Computed values

[PBEsol on r2SCAN geometries] RhSi (rhodium silicide) (Pnma, orthorhombic), point defect Au_Rh (remark: not checked against measurements): solution energy of Au relative to bulk Au and bulk Rh = 1.71 eV
[HSE06 on r2SCAN geometries] non-crystalline In-Zn oxide of metal composition In:Zn = 5:1, O atom (neighbours In at 2.04 Å (which has 3 O), In at 2.07 Å (6 O), In at 2.17 Å (6 O); 4.67 Å from the defect) at an O vacancy holding one H (charge 0; as H on metal; the missing O was bonded to 4 In; nearest metals In at 1.8 Å, In at 2.4 Å, In at 2.7 Å, In at 2.7 Å and Zn at 3.4 Å) (remark: a learned potential made the glass; it may ionize in a larger cell; this form is never the stable one in HSE06): site-projected s spin magnetisation (PAW sphere) = 0.004 electrons, l = 1 projected spin population in the atom's PAW augmentation sphere = 0.062 electrons
[r2SCAN+rVV10] rock salt lead(II) selenide, point defect W_i: Bader charge of the W atom in charge state +4 = 1.18 e, Bader charge of the W atom in charge state +3 = 1.04 e
[r2SCAN with HSE06 band edges] zircon-type ZrSiO4, point defect Bi_Si (remark: spin-orbit coupling matters here, and is left out; the host's gap may be too narrow; this method missed its lab check): transition level ε(+/0) measured from the VBM = 2.28 eV, transition level ε(+/0) measured down from the CBM = 4.17 eV, transition level ε(0/-) measured from the VBM = 2.82 eV, transition level ε(0/-) measured down from the CBM = 3.63 eV
[r2SCAN molecular dynamics] pristine W(110) after an uptake of 3.5 H atoms nm⁻², recoil ejection of WH from the surface, kick along the outward normal to the group WH as a whole with ligands that it shared with its neighbours, which has 10 W-W and 2 H-W bonds to the surface and whose W lies 1.06 Å below the highest atom, 0.85 nm² cell at 0 K, one trajectory after a recoil of 10.88 eV, the departing fragment being the kicked atoms with any ligands that hung on them, less any that have broken away: maximum restoring force on the departing fragment = 4.09 eV/Å, elevation gain of the outgoing fragment where the pull-back force peaks = 1.76 Å
[ωB97M-V/SMD//B3LYP-D4] scission of the Si-N bond of Si(NH2)2F-NHSiH3 (a Si3N4 model cluster) by HF2⁻ in aqueous solution, 6 further explicit waters, etchant at 1 mol/L, associative path (remark: this method missed its lab check): Int3 adduct free energy vs. free reactants (25 °C) = -44.9 kJ mol⁻¹, ΔG(isolated reactants → TS4 with 2 H transfers) at 25 °C = -7.3 kJ mol⁻¹, ΔG for forming the fourth intermediate, an adduct, from the isolated reactants at 25 °C = -19.9 kJ mol⁻¹, relative free energy ΔG of the Si–N bond-breaking transition state TS5 at 25 °C (separated reactants taken as zero) = -1.7 kJ mol⁻¹
[HISS] nitrogen vacancy (V_N) in the vicinity of the Si3N4/GaN(1-100) interface, 0.5 Å into the GaN from interface 2, at a site bonded to 3 Ga + 1 Si (remark: one site in one model; shallow levels aren't counted; includes a wider rearrangement of the stack): charge state with minimum formation energy at the GaN VBM = 3 e, stable defect charge state at EF = EC of GaN = -1 e
[DFT (r2SCAN)] Ti on the Si site at the (111) twin boundary in MnP-type NiSi, 2.63 solute atoms per nm² (remark: the solute changed the boundary's structure): minimum Ti-Ni internuclear distance = 2.40 Å, minimum Ti-Si internuclear distance = 2.69 Å, Bader-analysis charge state of the titanium solute (negative = electrons gained) = 1.45 e, segregation-induced normal expansion of the grain boundary, relative to the undecorated boundary = 0.01 Å
[r2SCAN+rVV10] polar orthorhombic (Pca21) Hf0.5Zr0.5O2 with Sr on 6.25% of the cation sites and W on 6.25% of the cation sites, stress-free, one quasi-random Hf14Zr14Sr2W2O64 cell: mean net Bader charge of Sr = 1.59 e, mean net Bader charge of Hf = 2.73 e, mean net Bader charge of Zr = 2.69 e, mean net Bader charge of W = 3.13 e, mean net Bader charge of O = -1.33 e
[DFT-PBEsol] H-terminated In0.5Ga0.5P(001) with 2×2 periodicity, band of the antisymmetric C-H stretch of CH3 bonded to Zn (2 modes per cell) at the reacting site after the step Zn(CH3)2(g) + H* → ZnCH3* + CH4(g) (at a surface P atom; with one H on each dimer), 1.3 nm² cell (remark: not checked against measurements; the product may have lower forms; rough, from few k-points): infrared band strength per cell, summed over the two in-plane axes = 8.4 km/mol
[rev-vdW-DF2] solid Sr(C5Me5)2(thf)2, molecular crystal, space group C2/c, 4 formula units per primitive cell (remark: this method missed its lab check on differences between like compounds; probably too high, as the crystal has no thermal expansion or disorder): entropy of sublimation at 298 K and 1 bar = 267 J/(mol K)
[transition-state theory on HSE06-D3(BJ)//r2SCAN+rVV10] bare AlN(10-10) surface, reaction GeH4(g) → GeH3* + H* (dissociative adsorption; GeH3 goes to the N atom and H to the Al atom) at two bonded surface atoms (bare Al and bare N), 1.23 nm² cell (remark: r2SCAN+rVV10 missed its lab check on barriers): log10 of the reaction rate per free site in s⁻¹ from the gas at 1 Torr and 1100 °C = 4.0, log10 of the reaction rate per free site in s⁻¹ from the gas at 1 Torr and 1350 °C = 3.9, log10 of the reaction rate per free site in s⁻¹ from the gas at 1 Torr and 1600 °C = 3.9, log10 of the rate coefficient in s⁻¹ for crossing the barrier out of the adsorbed state at 1100 °C = 11.0, log10 of the rate coefficient in s⁻¹ for crossing the barrier out of the adsorbed state at 1350 °C = 11.2, log10 of the rate coefficient in s⁻¹ for crossing the barrier out of the adsorbed state at 1600 °C = 11.3
[DFT (r2SCAN)] amorphous Ga-Zn oxide (Ga:Zn = 1:1), O atom (bonded to 1 Ga and 3 Zn; 2.76 Å from the defect) at interstitial H (charge -1; as H on metal; nearest metals Zn at 1.7 Å, Zn at 1.7 Å, Zn at 2.8 Å, Zn at 3.1 Å and Ga at 3.2 Å) (remark: such values missed their lab check; a learned potential made the glass; usually not the lowest form at this charge): ¹⁷O NMR quadrupolar coupling parameter C_Q = 3.11 MHz, quadrupolar asymmetry = 0.73
[r2SCAN molecular dynamics] SiO2, recoiling Si atom, α-quartz structure, bonded to 4 O, 180-atom cell at 0 K, kicked about 3° off [0001], 42° from pointing at a bonded neighbour, on a line that passes 0.9 Å from the O atom 4.3 Å ahead, one trajectory after a recoil of 46.9 eV: final N_vac(O) = 0.00, final N_vac(Si) = 1, residual misplaced atom count (interstitial, shifted or anti-site) = 7, number of same-species replacements = 0.00, final distance of the primary recoil atom from its original lattice site = 4.9 Å
[optB88-vdW//rev-vdW-DF2] surface reaction NH(ads) → H(ads) + N(ads) on Al/Ru-terminated RuAl(110) (remark: the same calculation in rev-vdW-DF2 missed its lab check): transition-state energy relative to the adsorbed reactant = 1.29 eV
[HISS] interstitial H near the interface of SiO2 on relaxed Si0.5Ge0.5(001), 8.6 Å into the Si0.5Ge0.5 from interface 1, bonded to 2 Si at charge +1, bonded to 1 Si at charge -1 (remark: one site in one model; a metastable level in HSE06; the same calculation in HSE06 missed its lab check): Et − Ev (+1/0), Si0.5Ge0.5 = 0.86 eV, Et − Ev (0/-1), Si0.5Ge0.5 = 0.35 eV
[optB88-vdW//rev-vdW-DF2] splitting of IrCl(CO)3* into IrCl(CO)2* and CO* on the (111) face of iridium with preadsorbed oxygen at 7.8 × 10¹⁴ cm⁻², 1.03 nm² cell (remark: the same calculation in rev-vdW-DF2 missed its lab check on clean surfaces' barriers; the layer rearranges into a higher form than its reference, and a lower one may exist): transition-state energy relative to the adsorbed reactant = 0.38 eV, energy of the activated complex relative to the reactant in the gas phase = -1.50 eV, ΔETS relative to the clean surface (gas-phase reference for both) = 1.71 eV
[HSE06 (partly with r2SCAN force constants) + T-matrix] InAs (indium(III) arsenide), point defect Sb_In, charge +2 (remark: not checked against measurements; the defect's scattering is probably a little low; a charged defect's resonance can depend on the cell's size): lowest resonance frequency of phonon scattering from scattering phase shifts, sharp and broad resonances alike = 2.4 THz
[r2SCAN + T-matrix and Boltzmann transport] corundum (aluminum oxide), point defect Zr_Al, neutral, 1 unpaired electron, 1e20 defects/cm³ (remark: this method missed its lab check; leaves out scattering by the defect's spin or reorientation): average defect scattering rate of 2 THz phonons from mass contrast alone = 0.50 ns⁻¹, average defect scattering rate of 3 THz phonons from mass contrast alone = 3.7 ns⁻¹, average defect scattering rate of 4 THz phonons from mass contrast alone = 23 ns⁻¹, average defect scattering rate of 6 THz phonons from mass contrast alone = 210 ns⁻¹, average defect scattering rate of 8 THz phonons from mass contrast alone = 85 ns⁻¹, average defect scattering rate of 12 THz phonons from mass contrast alone = 42 ns⁻¹
[HSE06 on r2SCAN+rVV10 geometries] wurtzite Al0.75Sc0.25N alloyed with Mg and Ti at 8.33% and 8.33% of the cation sites, respectively, stress-free, one quasi-random Al28Sc12Ti4Mg4N48 cell, uniform polarization reversal through the layered hexagonal structure (remark: not checked against measurements): barrier height for polarization switching = 56.0 meV per formula unit
[detailed balance with unit sticking on rev-vdW-DF2] HBr adsorbed on Sc/Si-terminated ScSi(010) (axes c < a < b) (remark: this method missed its lab check on binding energies; some starts fell apart, so it may be short-lived): log10(k_des/s⁻¹) at 200 °C = 9.8, log10(k_des/s⁻¹) at 300 °C = 10.6, log10(k_des/s⁻¹) at 400 °C = 11.1
[rev-vdW-DF2] the reaction Ru(cymene)(chd)* → Ru(chd)* + cymene* on Ru(10-11), chd: 1,3-cyclohexadiene, cymene: p-cymene (remark: this method puts whole depositions too far uphill; an adsorbate's ring lies on the surface, and has nearly left its metal): reaction energy E_rxn, non-interacting separate adsorbates = -3.44 eV
[rev-vdW-DF2] TiCp2 adsorbed on Si/Ti-terminated Ti5Si3(0001) (remark: the program warned about an electronic state): work function change upon adsorption at one adsorbate per 1.44 nm² = -0.57 eV, highest adsorbate normal-mode frequency (harmonic approximation) = 3107 1/cm
[PBEsol on HSE06 geometries] monoclinic hafnia (P21/c, monoclinic), Mg_Hf-Ti_Hf, charge -1, spin 1/2, about C1 symmetry, nucleus: Hf with 7 O at 2.03 to 2.23 Å, 2.17 Å from the atom with the most spin (remark: this charge is never the stable one): local spin population from Voronoi analysis = -0.010 electrons